First-principles data

orthorhombic O5Ta2 (space group Pmmn, #59), (010)-oriented surface, slab thickness = 19.5 Å by PBE => ionization potential 5.57 eV
monoclinic CoCuN4Sr4 (space group C2/m, #12), (100)-oriented surface, slab thickness = 12.4 Å by r2SCAN => mean distance to the nearest neighbour 2.095 Å, distance between the film's outermost nuclei 10.10 Å, shortest distance between two atoms 1.666 Å